First-principles data

When the etch step (*O)2(*SiH)SiF + HF(g) + H2O(g) → (*O)(*SiH)SiF2 + *OH + H2O(g) (HF breaking the Si-O back bond, with H2O as the proton's relay; O inserted in two of its back bonds) on H-Si(100) surface (2×1, 1 H on each dimer atom) (1.18 nm² slab model) is calculated with HSE06-D3(BJ)//r2SCAN+rVV10 with a ωB97M-V cluster correction (remark: not checked against measurements), the co-adsorption energy of the two reactant molecules (negative if bound) is -0.77 eV, the net energy change from isolated reactants to isolated products is -0.48 eV, the E(adsorbed products) − E(separated reactants) is -0.77 eV and the E_des of the gaseous product is 0.29 eV.
When the reaction O-H* + SiMe3Cl + NMe3 → O-SiMe3* + NMe3·HCl (first ligand exchange) on silanol-terminated SiO2(101) in the α-cristobalite structure, αOH = 4.9 OH/nm² (single silanols only) (lateral cell area of 1.63 nm²) is calculated with ωB97M-V//r2SCAN+rVV10 (remark: not checked against measurements), the co-adsorption energy of both molecules before reaction, negative if bound is -1.44 eV, the E(separated products) − E(separated reactants) is -0.91 eV, the reaction energy at the most stable site found, from separated reactants to separated products is -0.99 eV, the reaction energy to the adsorbed product state, referenced to the separated reactants, before desorption is -1.41 eV and the ΔE_des of the gaseous product is 0.49 eV.
We ran rev-vdW-DF2//r2SCAN+rVV10 on the etch step (*N)2(*NH)Ti(NH2) + HF(g) + H2O(g) → (*N)2(*NH)TiF + H2O(g) + NH3(g) (HF replacing NH2, with H2O as the proton's relay; Ti in place of the reacting Si atom) on NH2/NH-terminated β-Si3N4(0001) (6.0 NH2/nm², 6.0 NH/nm²) (1.50 nm² slab model) (remark: not checked against measurements) and found that its co-adsorption energy of the two reactant molecules (negative if bound) is -1.28 eV, its net energy change from isolated reactants to isolated products is -1.30 eV, its E(adsorbed products) − E(separated reactants) is -2.03 eV and its product desorption energy (total for both gas molecules) is 0.73 eV.
We ran HSE06-D3(BJ)//r2SCAN+rVV10 with a ωB97M-V cluster correction on the etch step (*Ge)(*GeH)(*Si)Si(OH) + H2O(g) + H2O(g) → (*GeH)(*Si)Si(OH)2 + *GeH + H2O(g) (H2O breaking the Si-Ge back bond, with a second H2O as the proton's relay) on dimerized Si0.5Ge0.5(100) with OH at the Si end and H at the Ge end of each dimer, on alternating sides of the row (Si site with initial bond lengths Si–O 1.66 Å, Si–Si 2.36 Å, Si–Ge 2.39 and 2.47 Å, cleavage of the 2.39 Å bond, 1.22 nm² surface cell) (remark: not checked against measurements; one random arrangement of the alloy) and found that its co-adsorption energy of the two reactant molecules (negative if bound) is -1.24 eV, its net energy change from isolated reactants to isolated products is -0.30 eV, its E(adsorbed products) − E(separated reactants) is -0.96 eV and its E_des of the gaseous product is 0.66 eV.